Calculated properties

compound, case, theory, remark, result
gas-phase reaction NBr → N + Br, -, CCSD(T)//PBE0-D3(BJ), not checked against measurements, BDE at 298 K 195.5 kJ mol⁻¹
gas-phase reaction InMeCl2 → InMeCl + Cl, -, CCSD(T)//PBE0-D3(BJ), not checked against measurements, BDE at 298 K 378.8 kJ mol⁻¹
gas-phase reaction NbF5(OMe2) → NbF5 + Me2O, -, PBE0-D3(BJ), not checked against measurements, BDE at 298 K 84.8 kJ mol⁻¹; entropy of reaction at 298 K and 1 bar 151 J/(mol K)
gas-phase reaction Fe(dmp)2 → Fe(dmp) + dmp, dmp: 3-dimethylaminopropyl, PBE0-D3(BJ), not checked against measurements; a ground state's spin is unsure, BDE at 298 K 322.0 kJ mol⁻¹; entropy of reaction at 298 K and 1 bar 222 J/(mol K)